Simulation summary

With r²SCAN+D3(BJ), we obtain for the point defect Ga$_{Ta}$ in 1T-tantalum(IV) sulfide (P-3m1) (1/9 substitution) a substitution energy E$_{sub}$ of 1.97 eV. With LDA, we obtain for P substituting for Se (site 1 of 7) in Cd5Zn2Se7 (Cm) (1 in 21) (remark: doubtful: it includes the strain energy of another functional's geometry) a substitution energy E$_{sub}$ of 1.88 eV. Calculations on the point defect Se$_{O}$ (next to 4 Sc) in scandium dioxide (C2/m) (1/16 substitution) with HSE06 yield a substitution energy E$_{sub}$ of 6.42 eV. Calculations on the point defect Al$_{Co}$ in HfCoSi (Pnma) (1/8 substitution) with BEEF-vdW yield a substitution energy E$_{sub}$ of 0.83 eV. Calculations on Cu substituting for Mg in MgCdS2 (P-4m2) (1 in 8) with HSE06 yield a substitution energy E$_{sub}$ of 3.28 eV. With PET-OMAD-S (machine-learned potential), we obtain for the point defect Hg$_{Ga}$ (10-fold site) in ScPdGa$_4$ (P2$_1$/m) (1/16 substitution) a substitution energy E$_{sub}$ of 0.37 eV. Calculations on the point defect Nb$_{Zr}$ (site 1 of 2) in BaSr$_3$Zr$_4$O$_{12}$ (Pm) (1/8 substitution) with HSE06 (remark: doubtful: it includes the strain energy of another functional's geometry) yield a substitution energy E$_{sub}$ of 3.31 eV. With N12, we obtain for the point defect Se$_{Cl}$ in CsMgTlCl$_6$ (P312) (1/18 substitution) (remark: doubtful: it includes the strain energy of another functional's geometry) a substitution energy E$_{sub}$ of 2.47 eV.